## orthorhombic MoZrGe (No. 62), (001) face, 4.1 Å film
PET-OMat-S (machine-learned potential) results
surface energy: 2.04 J/m^2

## tetragonal RhFeBaP2 (No. 119), (100) face, 5.8 Å film
DFT-r2SCAN results
electron work function: 3.69 eV